Simulation summary

AM05 predicts that Cd5HgS6 (space group Cm) has a calculated direct gap Eg,dir of 0.965 eV.

SevenNet-0 (machine-learned potential) predicts that YFe5 (space group P6/mmm) (biaxially strained by -3% in the (0001) plane, cell otherwise fixed) has an energy relative to the unstrained structure of 18.21 meV/atom and a half-trace of the in-plane stress tensor (compression negative) of -7.400 GPa.

PET-OMAD-S (machine-learned potential) gives Ga7Sb4As3 (space group R3m) an E_form of -0.2 eV per atom.

RPBE predicts that Nb2Mo2Ge3Si5 (space group Amm2) (remark: doubtful: it includes the strain energy of another functional's geometry) has an E_form of -0.3 eV per atom.

PET-MAD-S 1.6 (machine-learned potential) predicts that SnGe2N4 (space group R3m) (biaxially strained by +2.4% in the (0001) plane) has an energy relative to the unstrained structure of 18.47 meV/atom and a half-trace of the in-plane stress tensor (compression negative) of 10.73 GPa.

DFT-PBEsol predicts that AlB2-type NbB2 (space group P6/mmm) has a density of states N(E) averaged over approximately EF ± 0.2 eV of 0.343 states/eV per atom and an avg. Fermi velocity vF of 8.143 10⁵ m/s.

DFT-PBE gives LaZr3Si4 (space group Pm) (-2.25% biaxial strain in the (001) plane, other dimensions held) a density of states N(E) averaged over approximately EF ± 0.2 eV of 0.437 states/eV per atom, an energy relative to the unstrained structure of 17.56 meV/atom and a half-trace of the in-plane stress tensor (compression negative) of -6.678 GPa.

DFT-PBE gives MnFe3 (space group P4/mmm) a magnetic moment of 1.9 μB per atom.